First-principles data

compound; symmetry; case; theory; remark; quadrupole coupling eQVzz/h of ⁵¹V [MHz]
4H-SiC; P6₃mc; antisite Si on the C sublattice adjacent to a vanadium substitutional on Si, 4H polytype, charge -1, spin 1, on the quasi-cubic site of C and the quasi-cubic site of Si, about C3v symmetry, nucleus: V with 4 C at 2.00 to 2.42 Å and 4 Si at 2.28 to 2.65 Å, part of the defect and with the most spin; DD-PBE0 on HSE06 geometries; not checked against measurements; 3.00